Computed values

## Si3P4 (I-42m, no. 121), temperature: 300
Boltzmann equation in the hybrid HSE06 results
orientation-averaged phonon thermal conductivity at room temperature calculated with the HSE06 hybrid functional: 35.01 W/(m K)
lattice thermal conductivity along the least conductive direction at room temperature (BTE, HSE06): 33.42 W/(m K)
κ_L,max/κ_L,min at room temperature (HSE06, BTE): 1.14
HSE06-BTE average phonon linewidth normalized by frequency at room temperature: 0.38 %
relative coherence contribution to the lattice thermal conductivity at room temperature (BTE, HSE06): 0.30 %

## Ba3CdNb2O9 (P-3c1, no. 165), temperature: 300
Boltzmann equation in the hybrid HSE06 results
orientation-averaged phonon thermal conductivity at room temperature calculated with the HSE06 hybrid functional: 1.77 W/(m K)
lattice thermal conductivity along the least conductive direction at room temperature (BTE, HSE06): 1.43 W/(m K)
κ_L,max/κ_L,min at room temperature (HSE06, BTE): 1.36
mean phonon Γ/ω (HSE06, 300 K): 5.1 %
relative coherence contribution to the lattice thermal conductivity at room temperature (BTE, HSE06): 40.32 %

## CuInSeS (Cc, no. 9), temperature: 300
Boltzmann equation in the hybrid HSE06 results
orientation-averaged phonon thermal conductivity at room temperature calculated with the HSE06 hybrid functional: 6.01 W/(m K)
lattice thermal conductivity along the least conductive direction at room temperature (BTE, HSE06): 5.41 W/(m K)
κ_L,max/κ_L,min at room temperature (HSE06, BTE): 1.22
HSE06-BTE average phonon linewidth normalized by frequency at room temperature: 3.09 %
relative coherence contribution to the lattice thermal conductivity at room temperature (BTE, HSE06): 1.65 %

## Mg2ZnO3 (Immm), temperature: 300
Boltzmann equation in the hybrid HSE06 results
orientation-averaged phonon thermal conductivity at room temperature calculated with the HSE06 hybrid functional: 16.7 W/(m K)
lattice thermal conductivity along the least conductive direction at room temperature (BTE, HSE06): 15.15 W/(m K)
κ_L,max/κ_L,min at room temperature (HSE06, BTE): 1.24
HSE06-BTE average phonon linewidth normalized by frequency at room temperature: 1.98 %
relative coherence contribution to the lattice thermal conductivity at room temperature (BTE, HSE06): 3.24 %

## Ho3CoO6 (R-3, no. 148), temperature: 300
Boltzmann equation in the hybrid HSE06 results
orientation-averaged phonon thermal conductivity at room temperature calculated with the HSE06 hybrid functional: 11.1 W/(m K)
lattice thermal conductivity along the least conductive direction at room temperature (BTE, HSE06): 8.97 W/(m K)
κ_L,max/κ_L,min at room temperature (HSE06, BTE): 1.36
HSE06-BTE average phonon linewidth normalized by frequency at room temperature: 1.32 %
relative coherence contribution to the lattice thermal conductivity at room temperature (BTE, HSE06): 2.65 %

## PtVO4 (Cmmm, no. 65), temperature: 300
Boltzmann equation in the hybrid HSE06 results
remark: without scattering by spins
orientation-averaged phonon thermal conductivity at room temperature calculated with the HSE06 hybrid functional: 48.07 W/(m K)
lattice thermal conductivity along the least conductive direction at room temperature (BTE, HSE06): 31.83 W/(m K)
κ_L,max/κ_L,min at room temperature (HSE06, BTE): 2.42

## cubic Sc2O3, temperature: 300
Boltzmann equation in the hybrid HSE06 results
orientation-averaged phonon thermal conductivity at room temperature calculated with the HSE06 hybrid functional: 14.2 W/(m K)
lattice thermal conductivity along the least conductive direction at room temperature (BTE, HSE06): 14.20 W/(m K)
κ_L,max/κ_L,min at room temperature (HSE06, BTE): 1.00
HSE06-BTE average phonon linewidth normalized by frequency at room temperature: 1.20 %
relative coherence contribution to the lattice thermal conductivity at room temperature (BTE, HSE06): 8.62 %
measured: thermal conductivity 16.5 W/(m K) (undoped)

## AgCd2InS4 (Pmn2_1, no. 31), temperature: 300
Boltzmann equation in the hybrid HSE06 results
orientation-averaged phonon thermal conductivity at room temperature calculated with the HSE06 hybrid functional: 3.54 W/(m K)
lattice thermal conductivity along the least conductive direction at room temperature (BTE, HSE06): 3.35 W/(m K)
κ_L,max/κ_L,min at room temperature (HSE06, BTE): 1.14
HSE06-BTE average phonon linewidth normalized by frequency at room temperature: 1.76 %
relative coherence contribution to the lattice thermal conductivity at room temperature (BTE, HSE06): 3.07 %

## KSrNb2O6F (Ima2), temperature: 300
Boltzmann equation in the hybrid HSE06 results
orientation-averaged phonon thermal conductivity at room temperature calculated with the HSE06 hybrid functional: 2.05 W/(m K)
lattice thermal conductivity along the least conductive direction at room temperature (BTE, HSE06): 1.71 W/(m K)
κ_L,max/κ_L,min at room temperature (HSE06, BTE): 1.48
HSE06-BTE average phonon linewidth normalized by frequency at room temperature: 4.25 %
relative coherence contribution to the lattice thermal conductivity at room temperature (BTE, HSE06): 36.29 %

## CdZnAlSbTe2 (Cm), temperature: 300
Boltzmann equation in the hybrid HSE06 results
orientation-averaged phonon thermal conductivity at room temperature calculated with the HSE06 hybrid functional: 6.46 W/(m K)
lattice thermal conductivity along the least conductive direction at room temperature (BTE, HSE06): 6.11 W/(m K)
κ_L,max/κ_L,min at room temperature (HSE06, BTE): 1.14
HSE06-BTE average phonon linewidth normalized by frequency at room temperature: 1.41 %
relative coherence contribution to the lattice thermal conductivity at room temperature (BTE, HSE06): 0.70 %

## ScAsO3 (Pnma, no. 62), temperature: 300
Boltzmann equation in the hybrid HSE06 results
orientation-averaged phonon thermal conductivity at room temperature calculated with the HSE06 hybrid functional: 6.25 W/(m K)
lattice thermal conductivity along the least conductive direction at room temperature (BTE, HSE06): 5.63 W/(m K)
κ_L,max/κ_L,min at room temperature (HSE06, BTE): 1.26
HSE06-BTE average phonon linewidth normalized by frequency at room temperature: 2.27 %
relative coherence contribution to the lattice thermal conductivity at room temperature (BTE, HSE06): 9.15 %

## Cd2ZnSe2S (Imm2, no. 44), temperature: 300
Boltzmann equation in the hybrid HSE06 results
orientation-averaged phonon thermal conductivity at room temperature calculated with the HSE06 hybrid functional: 7.6 W/(m K)
lattice thermal conductivity along the least conductive direction at room temperature (BTE, HSE06): 7.33 W/(m K)
κ_L,max/κ_L,min at room temperature (HSE06, BTE): 1.06
HSE06-BTE average phonon linewidth normalized by frequency at room temperature: 2.07 %
relative coherence contribution to the lattice thermal conductivity at room temperature (BTE, HSE06): 1.06 %

## ordered Cd0.2Zn0.8Te (I-4, no. 82), temperature: 300
Boltzmann equation in the hybrid HSE06 results
orientation-averaged phonon thermal conductivity at room temperature calculated with the HSE06 hybrid functional: 8.58 W/(m K)
lattice thermal conductivity along the least conductive direction at room temperature (BTE, HSE06): 8.37 W/(m K)
κ_L,max/κ_L,min at room temperature (HSE06, BTE): 1.04
HSE06-BTE average phonon linewidth normalized by frequency at room temperature: 1.05 %
relative coherence contribution to the lattice thermal conductivity at room temperature (BTE, HSE06): 1.27 %

## BiMoO4 (P-1, no. 2), temperature: 300
Boltzmann equation in the hybrid HSE06 results
remark: without scattering by spins
orientation-averaged phonon thermal conductivity at room temperature calculated with the HSE06 hybrid functional: 2.04 W/(m K)
lattice thermal conductivity along the least conductive direction at room temperature (BTE, HSE06): 1.52 W/(m K)
κ_L,max/κ_L,min at room temperature (HSE06, BTE): 1.56

## Cd3BeSe4 (I-42m, no. 121), temperature: 300
Boltzmann equation in the hybrid HSE06 results
orientation-averaged phonon thermal conductivity at room temperature calculated with the HSE06 hybrid functional: 5.7 W/(m K)
lattice thermal conductivity along the least conductive direction at room temperature (BTE, HSE06): 5.29 W/(m K)
κ_L,max/κ_L,min at room temperature (HSE06, BTE): 1.10
HSE06-BTE average phonon linewidth normalized by frequency at room temperature: 0.99 %
relative coherence contribution to the lattice thermal conductivity at room temperature (BTE, HSE06): 1.71 %

## chalcopyrite CdSnP2, temperature: 300
Boltzmann equation in the hybrid HSE06 results
orientation-averaged phonon thermal conductivity at room temperature calculated with the HSE06 hybrid functional: 19.7 W/(m K)
lattice thermal conductivity along the least conductive direction at room temperature (BTE, HSE06): 19.34 W/(m K)
κ_L,max/κ_L,min at room temperature (HSE06, BTE): 1.06
mean phonon Γ/ω (HSE06, 300 K): 0.5 %
relative coherence contribution to the lattice thermal conductivity at room temperature (BTE, HSE06): 0.64 %
measured: thermal conductivity 14 W/(m K) (chalcopyrite, 300 K)